Calculated properties

The etch step (*N)2Si(OH)2 + H2O(g) + NH3(g) → (*N)Si(OH)3 + *NH + NH3(g) (H2O breaking the Si-N back bond, with NH3 as the proton's relay; once the site has reacted with 1 H2O; the site also has a dative bond to *NH2) on β-Si₃N₄(0001) with 6.0 × 10^14 cm⁻² NH₂ and 6.0 × 10^14 cm⁻² NH (1.50 nm² cell) was studied in r2SCAN+rVV10 (remark: this method missed its lab check on barriers; a barrierless path may exist; a higher saddle may lie on the way; a lower path may exist; other bonds change too; the saddle covers only a later part of the step; the saddle covers only part of the step), where its reverse reaction barrier with the products still adsorbed equals 3.57 eV.
Within HSE06 hybrid DFT, the Mg-Ti pair (MgHf–TiHf) in monoclinic hafnia (net spin 0 μB at charge 0 and 1 μB at charge -1, in a metastable form at charge -1) (remark: one charge is never the lowest (negative U); the host also self-traps holes; such barriers missed their lab check, and real ones can be far lower) is found to have a classical hole capture barrier at charge -1 from the configuration coordinate diagram of 1.84 eV and a hole capture barrier from Marcus theory (initial charge state -1) of 1.52 eV.
The reaction Sn-O + H2O → Sn-OH + H-O of one molecule with one Sn-O bond in glassy ZnSnO₃ (at one 2.02 Å bond picked for a low transition state, with the attacked Sn bonded to 5 O, and the leaving O to 1 Zn and 2 Sn at angles of 117° and 141° to the bond, in the product) was studied in r2SCAN+rVV10 (remark: a learned potential made the glass; other bonds change too), where its Sn···O separation of the attacked centre and the leaving atom equals 3.26 Å, its distance between the attacked Sn and the O of the molecule equals 2.21 Å, its r(O_mol···H_transferred) equals 1.55 Å and its r(leaving O···transferred H) equals 0.99 Å.
Within r2SCAN-D4/SMD//B3LYP-D4, neutral W–O bond hydrolysis in WO₂(OH)–OWO₂OH (WO₃ cluster model) in water (6 further explicit waters, in pure water, hydrolysis) (remark: this method missed its lab check; includes the metal's uptake of water; the metal may hold too few waters; forms with a further bridge, which can be much lower, were left out) is found to have a reactant-complex free energy at 25 °C, referenced to the free reactants of -82.7 kJ/mol, a free energy barrier to W–O bond breaking measured from the isolated reactants at 25 °C of -31.9 kJ/mol and a relative Gibbs energy of the post-reaction complex (25 °C, separated reactants as zero) of -42.7 kJ/mol.
A Ga atom (bonded to 4 O; 3.26 Å from the defect) at an O vacancy holding one H (charge -1; as H on metal; the missing O was bonded to 2 In and 2 Zn; nearest metals Zn at 1.7 Å, Zn at 1.9 Å, In at 2.4 Å, Zn at 2.5 Å and Ga at 3.2 Å) in amorphous In-Ga-Zn oxide (In:Ga:Zn = 3:1:1) was studied in HSE06 on r2SCAN geometries (remark: such values missed their lab check; a learned potential made the glass; it may ionize in a larger cell; metals trap two of the electrons, and in HSE06 such forms are almost never as stable as charge +1; includes a lasting rearrangement of the glass), where its quadrupole interaction constant C_Q of the ⁷¹Ga nucleus equals 24.0 MHz.
Within r2SCAN meta-GGA, a Ga atom (bonded to 5 O; 3.23 Å from the defect) at an O vacancy holding one H (charge -1; as H on metal; the missing O was bonded to 1 In and 2 Ga; nearest metals Ga at 1.3 Å, Ga at 1.8 Å, In at 2.4 Å, Ga at 3.1 Å and Ga at 3.6 Å) in amorphous InGaO_x (In/Ga = 1/5) (remark: not checked against measurements; a learned potential made the glass; the structure isn't a minimum in HSE06; it may ionize in a larger cell; metals trap two of the electrons, and in HSE06 such forms are almost never as stable as charge +1; without the cell's charged background, about 0.2 eV higher per unit of positive charge; with the core hole its sign may differ) is found to have an initial-state ΔBE(Ga 1s) vs. the Ga mean in the defect-free film of 0.01 eV and a Ga 1s binding energy shift in the initial-state approximation, relative to the same atom without the defect of -0.01 eV.
Within r2SCAN+rVV10, the etch step *Cu + *OH + HBr(g) → *Cu-Br + H2O(g) (HBr turning OH into H2O; once the site has reacted with 1 HBr) on Cu₂O(111) (clean surface) (1.24 nm² cell) (remark: the saddle covers only a later part of the step; the surface is metastable, as it has a lower form; charges from the smooth valence density) is found to have a Bader charge on the reacting O in the TS of -1.25 e, a Bader charge on the reacting Br in the TS of -0.10 e and a Bader charge on the reacting H in the TS of 0.20 e.
Within r2SCAN+rVV10, C at the Se position (CSe) in orthorhombic antimony triselenide in Pnma (on the 4c site with 3 Sb neighbours at a mean 2.87 Å) is found to have a net atomic charge of C from Bader analysis, defect charge state +4 of -0.77 e, a net atomic charge of C from Bader analysis, defect charge state +2 of -0.96 e and a net atomic charge of C from Bader analysis, defect charge state -2 of -1.46 e.